Computed values

Within DFT-LDA, layered hexagonal GaN alloyed with In (4.17% of the cation sublattice), flat layers imposed (stress-free, one quasi-random Ga46In2N48 cell) (remark: the same calculation in HSE06 missed its lab check) is found to have a calculated band gap (counting any defect levels) of 1.58 eV.